DFT results

crystal	system	method	remark	result
CH3O/Mo(110) with 2.3 EtCp nm⁻² preadsorbed	1.75 nm² of surface per periodic cell	r²SCAN+rVV10//rev-vdW-DF2	the same calculation in rev-vdW-DF2 missed its lab check on clean surfaces	formation energy (against CH4(g), H2O(g) and H2(g)) -0.13 eV
Hf(MeCp) adsorbed on Hf/N-terminated HfN(100)	-	r²SCAN+rVV10//rev-vdW-DF2	the same calculation in rev-vdW-DF2 missed its lab check	formation energy (against Hf(s), CH4(g) and H2(g)) 6.15 eV
TiCp2 adsorbed on Si/Ti-terminated C54-TiSi2(131) (axes a < b < c)	-	RPBE//rev-vdW-DF2	the same calculation in rev-vdW-DF2 missed its lab check; an adsorbate's ring lies on the surface, and has nearly left its metal	formation energy (against Ti(s), CH4(g) and H2(g)) 10.60 eV
interstitial O near the interface of amorphous HfO2 on amorphous InGaZnO4	3.2 Å into the amorphous HfO2 from interface 2, bonded to 1 Hf + 1 O at charge +2, bonded to 1 Ga + 2 In + 1 Zn at charge -2, Fermi level at the VBM of amorphous InGaZnO4, against O2 molecules	HISS	one site in one model; not converged with the cell's size; its depth differs with its charge; not checked against measurements	formation energy (charge +2) -2.41 eV
interstitial O near the interface of amorphous Al2O3 on amorphous In3GaZn2O8	2.8 Å into the amorphous In3GaZn2O8 from interface 1, bonded to 1 In + 1 O + 1 Zn at charge +2, bonded to 1 Al + 2 In + 1 Zn at charge -2, Fermi level at the VBM of amorphous In3GaZn2O8, against O2 molecules	DFT-HSE06	one site in one model; not converged with the cell's size; not checked against measurements	formation energy (charge +2) -0.67 eV; formation energy (charge 0) 0.71 eV
O vacancy in amorphous In2O3 (in cells of 150 atoms)	9-site average, 3 In around the O site, Fermi level at the CBM, chemical potential from ½O2	DFT-HSE06	a learned potential made the glass; not checked against measurements; some of its traps are shallow in r2SCAN, and may ionise in a larger cell	formation energy (charge 0) 2.96 eV
adsorbed nitrogen atom on an iridium (111) surface already carrying 1.9 cyclopentadienyl ligands per square nanometer	1.61 nm² of surface per periodic cell	optB88-vdW//rev-vdW-DF2	the same calculation in rev-vdW-DF2 missed its lab check on clean surfaces; the layer has a lower arrangement that the search missed	formation energy (against NH3(g) and H2(g)) 0.57 eV
O vacancy near the interface of SiO2 on relaxed Si0.25Ge0.75(001)	0.3 Å deep in amorphous SiO2 from interface 1, site coordinated to 2 Si, EF = 0 measured from the Si0.25Ge0.75 VBM, molecular O2 reference	DFT-r2SCAN	one site in one model; not checked against measurements	formation energy (charge 0) 4.73 eV